Calculated properties

[GGA-PBE] YPtSi (space group P63/mmc): net magnetic moment = 0.00 μB per atom
[GGA-PBE] IrAl2 (space group P6422): net magnetic moment = 0.00 μB per atom
[GGA-PBE] ZnIn2S4 (space group Cmmm): net magnetic moment = 0.00 μB per atom
[GGA-PBE] Hf3Ta3Ge2Si (space group P4/nmm): net magnetic moment = 0.00 μB per atom